DFT results

We ran HSE06 ΔSCF on an O atom (bonded to 4 Hf at 2.02 to 2.19 Å; 1.9 Å from the defect's centre; 1.6 Å into the amorphous HfO2 from the interface) at an O vacancy (charge +2; 0.5 Å into the amorphous HfO2 from the interface) in a stack of HfO2 on Al2O3 (both amorphous) (remark: atoms' shifts narrowly missed their lab check; one small model of the interface; includes a wider rearrangement of the stack; atoms move off their sites) and found that its core-level O 1s binding-energy shift (relative to the mean line inside the amorphous HfO2 without the defect) is 1.23 eV.

We ran r2SCAN+rVV10//rev-vdW-DF2 on the reaction HfCpCl3* + H* → HfCl3* + CpH* on Hf/N-terminated HfN(100) (remark: the same calculation in rev-vdW-DF2 missed its lab check; the saddle is only one stage's, and another may be higher; DFT didn't follow the whole path) and found that its activation barrier from the separately adsorbed reactants is 1.71 eV.

When Ni on Zr's site in rock-salt ZrN (space group Fm-3m) is calculated with r²SCAN (remark: not checked against measurements), the slope of the formation energy with tensile biaxial strain in the (001) plane is 19 meV/% and the slope of the formation energy with tensile strain under uniaxial stress along [100] is 8 meV/%.

When C at the Si position adjacent to Zr at the Si position (C(Si)–Zr(Si)) in alpha-quartz O2Si (space group P3_221, #154) (charge -1, spin 1/2, about C1 symmetry, nucleus: O with 1 C at 1.31 Å and 1 Zr at 2.00 Å, 1.31 Å from the atom with the most spin) is calculated with HSE06 (remark: a lower, rearranged state exists), the principal ¹⁷O hyperfine value (smallest in size) is -53.8 MHz, the principal ¹⁷O hyperfine value (middle in size) is -54.2 MHz, the principal ¹⁷O hyperfine value (largest in size) is -104 MHz and the core-polarization part of the isotropic ¹⁷O hyperfine coupling is 10.8 MHz.

When Nb_6/hydroxylated α-Al2O3(0001) with 15.3 μ-OH per nm² (non-reacted adsorption configuration) is calculated with PBEsol (remark: the same calculation in r2SCAN+rVV10 missed its lab check; may include a change of the surface itself; rests on an intact structure that is metastable against reacting with the surface; the flat form isn't level), the energy of the heaped or upright form less the flat-lying form is -2.29 eV.

When Nb(CH3)3Cl2* → Nb(CH3)3Cl* + Cl* on the Si-terminated NbSi2(10-12) surface with 3.3 N(CH3)2/nm² preadsorbed (simulation cell of 1.53 nm² in the surface plane) is calculated with harmonic transition-state theory on RPBE//rev-vdW-DF2 (remark: the layer rearranges into a higher form than its reference, and a lower one may exist; the surface itself rearranges; the search may have missed a lower arrangement of the layer; may be too fast, as any rise to the separated fragments isn't counted; the reactant is unbound in this method, so this means little), the log10 of the forward rate constant in s⁻¹ (200 °C) is 13.0, the log10 of the forward rate constant in s⁻¹ (300 °C) is 13.1 and the log10 of the forward rate constant in s⁻¹ (400 °C) is 13.1.

We ran B3LYP-D4/C-PCM on the first transition state in the aqueous cleavage of the Sn-O bond of Sn(CH3)(OH)2-OSn(OH)2CH3 (a cluster model of a tin-oxo resist) by Cl⁻ (3 further explicit waters, etchant at 1 mol/L, a path on which the metal first binds the new group; at this point: Sn-Cl forms) and found that its Sn-O distance (bond to the leaving group) is 2.053 Å, its magnitude of the imaginary frequency is 41 cm-1 and its angle between the forming bond and the bond to the leaving group is 64 degrees.

We ran RPBE on rescaled rev-vdW-DF2 geometries on F diffusion away from the bulk at the Si-terminated IrSi(011) surface (a, b, c labelled so that b < a < c, most weakly bound adatom of the F layer at 5.1 atoms per square nanometre (4 per cell), all other adatoms left adsorbed, from the lowest-energy site between 2.15 and 4.3 Å deep to the lowest-energy site no deeper than 2.15 Å) (remark: not checked against measurements; a whole plane shifted sideways, so it may depend on the slab's size) and found that its overall barrier (without zero-point energy) is 0.62 eV.

When Mo diffusing interstitially in 3C-CSi (path: the lowest for long-range travel, charge 0) is calculated with r²SCAN (remark: not checked against measurements), the migration barrier at a hydrostatic volume change of -1.5% is 2.404 eV, the migration barrier at a hydrostatic volume change of +1.5% is 2.370 eV, the migration barrier at -2% biaxial strain in the (001) plane in the most favourable orientation is 2.328 eV, the migration barrier at +2% biaxial strain in the (001) plane in the most favourable orientation is 2.299 eV, the migration barrier at -1% strain under uniaxial stress along [110] in the most favourable orientation is 2.339 eV and the migration barrier at +1% strain under uniaxial stress along [110] in the most favourable orientation is 2.309 eV.

When Pt in an interstitial position (Pt(i)) in ordered Mg0.125Zn0.875Se (space group F-43m, #216) (ordered phase of the alloy, optimal growth conditions for incorporation, Pt chemical potential -0.18 eV relative to its elemental reference) is calculated with r2SCAN with HSE06 band edges (remark: a lower state may be missing; not checked against measurements), the formation energy with Fermi level at valence band top (charge +2) is 1.52 eV, the formation energy with Fermi level at valence band top (charge +1) is 1.51 eV, the formation energy with Fermi level at valence band top (charge 0) is 2.23 eV, the formation energy with Fermi level at valence band top (charge -1) is 5.24 eV and the formation energy with Fermi level in mid gap is 2.23 eV.

We ran r²SCAN on a Zn atom (bonded to 4 O; 3.74 Å from the defect) at an O vacancy (charge 0; the missing O was bonded to 3 Ga; nearest metals Ga at 1.4 Å, Ga at 1.7 Å, Ga at 2.4 Å, Zn at 3.4 Å and Zn at 3.7 Å) in amorphous ternary oxide containing gallium and zinc in a mole ratio of 1 to 2 (remark: not checked against measurements; a learned potential made the glass; includes a lasting rearrangement of the glass; with the core hole its sign may differ) and found that its initial-state Zn 1s binding-energy shift (relative to its element's mean in the defect-free film) is -0.27 eV and its initial-state Zn 1s binding-energy shift (relative to the same atom without the defect) is -0.28 eV.

When an extra Ni atom in amorphous TiO2 (charge +2, mean over cells) is calculated with r²SCAN (remark: a learned potential made the glass; an electronic state is unsure), the Bader charge of Ni (at the transition state of migration) is 1.20 e, the net spin moment (at the transition state of migration) is 1.3 μB, the distance from Ni to its nearest atom (at the transition state of migration) is 1.82 Å and the strain energy of the glass (at the transition state of migration) is 2.69 eV.